First-principles data

Formula & Symmetry & System & Method & Remark & Result \\
\hline
aqueous cleavage of the Si-H bond of Si(AsH2)(SiH3)(OH)-H (a cluster model of silicon with arsenic) by OH⁻ & - & 3 extra explicit H2O, [etchant] = 1 M, associative alternative to the lowest pathway found & PBE0-D3(BJ)/SMD//B3LYP-D4 & this method missed its lab check & overall free-energy barrier ΔG‡ (25 °C, largest climb from the reactants or any earlier minimum) 57.3 kJ mol⁻¹ \\
the gas-phase dissociative electron attachment e⁻ + AsH(iPr) → As(iPr)⁻ + H & - & - & B2GP-PLYP-D3(BJ)//ωB97X-D3(BJ) & not checked against measurements & minimum energy thermochemically required for the reaction at 0 K 2.04 eV \\
InGaZnO4 & P2/m & Mn on Ga's site, with its cations ordered, in its lowest form at each charge & DD-r2SCAN & not checked against measurements & defect relaxation volume for q = 0 0.7 Å³ \\
the gas-phase dissociative ionization e⁻ + OF → O⁺ + F + 2 e⁻ & - & - & CCSD(T)//ωB97X-D3(BJ) & not checked against measurements & minimum energy thermochemically required for the reaction at 0 K 15.62 eV \\
CH3F adsorbed on N-terminated ε-TaN(10-11) & - & - & detailed balance with unit sticking on RPBE//rev-vdW-DF2 & the same calculation in rev-vdW-DF2 missed its lab check on binding energies & log10 of the desorption rate constant in s⁻¹ at 200 °C 12.9; log10 of the desorption rate constant in s⁻¹ at 300 °C 13.2; log10 of the desorption rate constant in s⁻¹ at 400 °C 13.4 \\
the reaction CHNH2* → CHNH* + H* on Mo/N-terminated β-Mo2N(001) & - & - & rev-vdW-DF2 & - & r(N···H) of the scissile bond in the transition structure 1.39 Å; abs(ν_imag) at the TS, rigid slab 1190 cm⁻¹; transition-state net Bader charge of the adsorbate -0.86 e; zero-point energy correction to the forward activation energy -0.17 eV \\
nitrogen incorporated in place of oxygen in an amorphous oxide of In, Ga and Zn in the atomic ratio 4:1:1 & - & oxygen site, original nearest neighbors: Ga 1.98 Å, In 2.11 Å, In 2.23 Å, In 2.43 Å & DD-PBE0 & a learned potential made the glass; not checked against measurements, and a related check on crystals missed; a single hole may be bound too weakly; one site in one model & trap depth E_c − E_t (+1/0) 0.88 eV; trap depth E_c − E_t (0/−1) 1.01 eV; trap level E_t − E_v (+1/0) 2.23 eV; trap level E_t − E_v (0/−1) 2.11 eV \\
Hf(NMe2)4 adsorbed on fluorinated bixbyite In2O3(111), with 3.4 bridging F per nm² & - & non-dissociative adsorption, θ = 0.56 nm⁻² & r2SCAN+rVV10 & a bond of the surface opens & net QTAIM charge of the adsorbate 0.36 e; shift in the local vacuum level above the surface upon adsorption -0.78 eV \\